Calculated properties

1. ordered YSc0.5Al0.5N2 [R-3m, #166], R3m site ordering, fraction of unlike pairs = 40%: PBEsol density 5.285 g/cm³, mean distance to the nearest neighbour 2.258 Å
2. calcium disilicide (CaSi2) [P4132, #213]: PBEsol density 2.531 g/cm³, mean distance to the nearest neighbour 2.591 Å, lattice constant a 6.321 Å, mean distance from the Ca site to its 8 nearest neighbours 3.156 Å; vs lab value: CaSi2 (R-3m): density = 2.5 g/cm³ (298 K)
3. Ba2RuSnO6 [Fm-3m, #225]: PBEsol density 7.329 g/cm³, mean distance to the nearest neighbour 2.180 Å, lattice constant a 8.119 Å, mean distance from the Ba site to its 5 nearest neighbours 2.870 Å
4. Cd4HgTe5 [R3m]: PBEsol density 6.238 g/cm³, mean distance to the nearest neighbour 2.813 Å, lattice constant a 4.597 Å, lattice constant c 56.23 Å, mean distance from the Hg site to its 4 nearest neighbours 2.817 Å
5. Na2Li2OSe [R-3m]: PBEsol density 2.463 g/cm³, mean distance to the nearest neighbour 2.400 Å, lattice constant a 4.220 Å, lattice constant c 20.30 Å, mean distance from the Se site to its 8 nearest neighbours 2.713 Å
6. nickel(II) selenide (NiSe) [P42/mmc, #131]: r2SCAN density 6.172 g/cm³, mean distance to the nearest neighbour 2.314 Å, lattice constant a 3.494 Å, lattice constant c 6.068 Å, mean distance from the Ni site to its 4 nearest neighbours 2.314 Å; vs lab value: NiSe (phase not stated): density = 7.2 g/cm³ (300 K)
7. B1 potassium hydride: PBEsol density 1.514 g/cm³, mean distance to the nearest neighbour 2.802 Å, lattice constant a 5.604 Å, mean distance from the K site to its 6 nearest neighbours 2.802 Å; vs lab value: density = 1.43 g/cm³ (B1), a = 5.71 Å (rock salt)
8. BePbS2 [P4/mmm, #123]: PBE density 5.540 g/cm³, mean distance to the nearest neighbour 2.740 Å, lattice constant a 3.916 Å, lattice constant c 5.479 Å, mean distance from the Be site to its 6 nearest neighbours 2.759 Å
9. Pb3HfZr2S9 [P3m1]: r2SCAN density 5.431 g/cm³, mean distance to the nearest neighbour 2.531 Å, lattice constant a 7.069 Å, lattice constant c 8.980 Å, mean distance from the S site to its first shell of neighbours 2.601 Å
10. LiFe2AgO6 [R32]: PBEsol density 5.736 g/cm³, mean distance to the nearest neighbour 1.903 Å, lattice constant a 5.088 Å, lattice constant c 12.49 Å, mean distance from the Fe site to its 6 nearest neighbours 1.864 Å
11. ordered Mg0.25Zn0.75O [Cc, #9]: PBE density 4.784 g/cm³, mean distance to the nearest neighbour 1.992 Å, lattice constant a 6.573 Å, lattice constant b 11.38 Å, lattice constant c 6.206 Å, β of the conventional cell 121.8 °
12. RhCu3 [Cmmm, #65]: PBEsol density 10.06 g/cm³, mean distance to the nearest neighbour 2.568 Å, lattice constant a 5.214 Å, lattice constant b 7.180 Å, lattice constant c 2.589 Å, mean distance from the Rh site to its 12 nearest neighbours 2.578 Å